First-principles data

| Formula | Case | Theory | Remark | Desorption energy of the volatile etch product [eV] |
|---|---|---|---|---|
| amorphous HfF4 | reaction Hf(acac)4* → Hf vacancy + Hf(acac)4(g) at a top Hf atom (originally bonded to 6 F), 1.39 nm² cell | HSE06-D3(BJ)//r²SCAN+rVV10 | not checked against measurements; a state may be metastable; crowded by its periodic images; includes a rearrangement of the surface; one site of one small amorphous model | 2.92 |
| CoCl2(10-14) with an extra CoCl2 formula unit | reaction Co* + 2 Cl* → CoCl2(g) at the added Co atom (originally bonded to 4 Cl), 1.49 nm² surface cell | RPBE//r²SCAN+rVV10 | not checked against measurements; its electronic state is in doubt | 0.34 |
| AlOF in amorphous form | reaction Al(NMe2)* + 2 F* → Al vacancy + AlF2(NMe2)(g) at a top Al atom (originally bonded to 4 F and 2 O), on a reconstructed surface, cell area 1.39 nm² | HSE06-D3(BJ)//r²SCAN+rVV10 | not checked against measurements; one site of one small amorphous model | 5.45 |
| α-AlF3(11-20) | reaction Al(py)* + 3 F* → Al vacancy + AlF3(py)(g) (py = pyridine) at a top Al atom (originally bonded to 5 F), 1.39 nm² cell | HSE06-D3(BJ)//r²SCAN+rVV10 | not checked against measurements | 3.97 |